At the PBEsol level, orthorhombic Al$_{2}$FeMn (space group Cmcm) shows a lattice constant a of 5.900 Å, a lattice constant b of 5.588 Å, a lattice constant c of 5.830 Å, a density of 5.692 g/cm³, a mean distance to the nearest neighbour of 2.493 Å and a shortest distance between two atoms of 2.490 Å. At the r2SCAN level, Pt$_\text{Cu}^{0}$ in tetragonal AlCuPt$_{2}$ (space group I4/mmm) (32-atom cell, from the pure elements) shows a formation energy of 0.73 eV. According to GAM, monoclinic Mn$_{2}$S$_{4}$Ti(0 1 0) surface (space group Cm) (8.0 Å film) has a density of states within about 0.2 eV of the Fermi level of 0.532 states/eV per atom, a spin polarisation near the Fermi level of -3.08 % and a largest spin moment on one atom of 3.821 μB. At the AM05+U+SOC level, cubic barium dysprosium niobate (space group Fm-3m) shows a largest spin moment on one atom of 4.853 μB and a largest orbital moment on one atom, in size of 2.863 μB. At the r2SCAN+D3(BJ)-ATM level, Cd2Hg2ZnTe5 (space group I-4m2) shows a hole mass (harmonic mean over directions) of 0.114 m_e. At the PBEsol level, Mg$_\text{Mn}$ (site 2 of 4) in cubic Mn$_{13}$Si$_{3}$ (space group Pm-3m) (1 in 26) (remark: doubtful) shows a density of states within about 0.4 eV of the Fermi level of 1.057 states/eV per atom, a spin polarisation near the Fermi level of 54.70 %, a net spin moment of the cell of 9.075 μB and a largest spin moment on one atom of 2.161 μB. At the SevenNet-0 (machine-learned potential) level, tetragonal HfNiPd(1 0 0) surface (space group I4mm) (8.2 Å film) shows a surface energy of 1.78 J/m². According to r2SCAN+D3(BJ), Vac$_\text{As}^{0}$ (site 1 of 2) in monoclinic As$_{2}$Nb$_{5}$P$_{4}$Ta (space group Cm) (36-atom cell, from the pure elements) has a formation energy of 4.24 eV. According to PET-MAD-S 1.6+D3(BJ) (machine-learned potential), monoclinic AsPTe$_{3}$ (space group C2/m) has a formation energy of 0.08 eV per atom. According to PBEsol, monoclinic IrSiTe (space group P2$_{1}$/c) has a volume of 19.1 Å³ per atom. At the r2SCAN level, V substituting for Pt (next to 3 Pt and 3 Te) in mitrofanovite Pt3Te4 (space group R-3m) (1 in 12) shows a lattice constant a of 4.006 Å, a lattice constant c of 37.18 Å, a mean distance from the doped site to its 6 nearest neighbours of 2.622 Å and a change in volume per atom of 0.485 %. According to HSE06, monoclinic HgMg$_{2}$Se$_{3}$(0 1 0) surface (space group Cc) (6.4 Å film) has an ionization potential of 6.49 eV.